We ran r2SCAN on a CrNb gate electrode on a-SiO$_2$ (remark: a learned potential made the glass) and found that its EWF is 4.05 eV, its metal work function after separation from the dielectric is 3.73 eV and its unrelaxed work of separation is 2.27 J/m2.
We ran r2SCAN+rVV10 on cubic SiGe(110)/trigonal CaMg$_2$Sb$_2$(0001) and found that its ideal work of separation (W$_{sep}$) is 0.982 J/m2, its shortest film–substrate distance is 2.52 Å and its interfacial dipole is 1.51 eV.
When monoclinic MgV$_2$O$_6$(001)/cubic SrTiO$_3$(110) is calculated with r2SCAN+rVV10, the ideal work of separation (W$_{sep}$) is 0.957 J/m2, the shortest film–substrate distance is 1.87 Å and the interfacial dipole is 0.626 eV.
We ran r2SCAN+rVV10 on α-Al(111)/tetragonal TiAl(101), coincidence cell 3 and found that its ideal work of separation (W$_{sep}$) is 2.76 J/m2, its shortest film–substrate distance is 2.58 Å and its ΔΦ (film relative to the substrate) is -0.265 eV.
When a Ta$_3$Ti gate electrode on a-Al$_2$O$_3$ is calculated with r2SCAN with HSE06 band edges (remark: a learned potential made the glass; doubtful), the Schottky barrier height for holes is 4.55 eV.
We ran r2SCAN+rVV10 with HSE06 band edges on monolayer WSSe (Se side down) on CoSi2(110) (remark: this method failed a lab check: a barrier's change between two contacts, against spectra) and found that its Schottky barrier height for electrons is 1.01 eV and its Schottky barrier height for holes is 0.917 eV.
When rhombohedral NaYS$_2$(10$\bar{1}$4)/cubic BaS(100) is calculated with r2SCAN+rVV10, the ideal work of separation (W$_{sep}$) is 0.430 J/m2, the shortest film–substrate distance is 2.98 Å and the interfacial dipole is 0.855 eV.
When a trigonal MgO$_2$H$_2$(0001)/monoclinic Ga$_4$GeO$_8$(20$\bar{1}$) stack is calculated with r2SCAN+rVV10 with HSE06 band edges, the valence band offset of the film with respect to the substrate is 3.32 eV and the conduction band offset of the film with respect to the substrate is 5.61 eV.
When a monoclinic CuNbO$_3$(021)/trigonal PtS$_2$(0001) stack is calculated with r2SCAN+rVV10 with HSE06 band edges, the valence band offset of the film with respect to the substrate is -0.447 eV and the conduction band offset of the film with respect to the substrate is 0.594 eV.
We ran r2SCAN+rVV10 on hexagonal BaAgP(10$\bar{1}$0)/tetragonal Cu$_2$HgSiTe$_4$(001) and found that its ideal work of separation (W$_{sep}$) is 0.817 J/m2, its shortest film–substrate distance is 2.31 Å and its interfacial dipole is -0.594 eV.
When hexagonal ZrB$_2$(10$\bar{1}$1)/rhombohedral CuGaO$_2$(01$\bar{1}$2) is calculated with r2SCAN+rVV10 with HSE06 band edges (remark: this method failed a lab check: a barrier's change between two metals on one substrate), the Schottky barrier height for electrons is 0.712 eV and the Schottky barrier height for holes is 1.73 eV.
We ran r2SCAN+rVV10 with HSE06 band edges on Na(110) on MgO(001) (rock salt structure) and found that its Schottky barrier height for electrons is 2.48 eV.
When tetragonal SrMoO$_4$(001)/trigonal Rb$_2$PtC$_2$(10$\bar{1}$0) is calculated with r2SCAN+rVV10, the ideal work of separation (W$_{sep}$) is 0.252 J/m2, the shortest film–substrate distance is 3.01 Å and the interfacial dipole is 1.25 eV.
When cubic LaRu$_2$(100)/orthorhombic Gd$_3$NbO$_7$(010) is calculated with r2SCAN+rVV10, the shortest film–substrate distance is 2.33 Å and the interfacial dipole is -0.277 eV.
When bcc Li(100)/tetragonal CoPt(101), coincidence cell 3 is calculated with r2SCAN+rVV10, the ideal work of separation (W$_{sep}$) is 2.45 J/m2, the shortest film–substrate distance is 2.47 Å and the ΔΦ (film relative to the substrate) is -2.10 eV.
We ran r2SCAN on 6R-CaSi2 (R-3m) and found that its energy liberated by reaction with solid Al is 0.24 eV per Al atom and its first-step aluminum uptake by weight of starting material is 56.1 %.
We ran r2SCAN on Mg$_3$SSe$_2$ (Cc, no. 9) and found that its compression modulus is 53 GPa.
We ran r2SCAN+rVV10 on monoclinic TaSe$_3$(10$\bar{1}$)/α-Ta(110) and found that its ideal work of separation (W$_{sep}$) is 2.48 J/m2, its shortest film–substrate distance is 2.46 Å and its ΔΦ (film relative to the substrate) is 0.260 eV.
When half-Heusler LiZnN(110)/cubic antiperovskite Ca$_3$PN(110) is calculated with r2SCAN+rVV10, the ideal work of separation (W$_{sep}$) is 1.48 J/m2, the shortest film–substrate distance is 1.86 Å and the interfacial dipole is 2.64 eV.
When a PtSeTe/Mo$_{0.75}$W$_{0.25}$Te$_2$ heterobilayer is calculated with HSE06 with r2SCAN's spin-orbit shift, the calculated E$_g$(bottom layer) is 1.33 eV and the calculated E$_g$(top layer) is 1.13 eV.
When Fm-3m K2SiF6(111) on P42/mnm SnO2(101) is calculated with r2SCAN+rVV10, the ideal work of separation (W$_{sep}$) is 0.368 J/m2, the shortest film–substrate distance is 2.80 Å and the interfacial dipole is -0.404 eV.
When 1T-PtTe$_2$(0001)/α-Al(111) is calculated with r2SCAN+rVV10, the ideal work of separation (W$_{sep}$) is 0.797 J/m2, the shortest film–substrate distance is 2.75 Å and the ΔΦ (film relative to the substrate) is 0.383 eV.
We ran r2SCAN+rVV10 on anti-Ruddlesden–Popper Ca$_4$Bi$_2$O(001)/defect chalcopyrite ZnAl$_2$Se$_4$(100) and found that its ideal work of separation (W$_{sep}$) is 0.314 J/m2, its shortest film–substrate distance is 2.94 Å and its interfacial dipole is -0.170 eV.
When I4/mcm Ta5Si3(101) on Pnma Sr2Sn(100) is calculated with r2SCAN+rVV10, the shortest film–substrate distance is 2.94 Å and the interfacial dipole is 2.36 eV.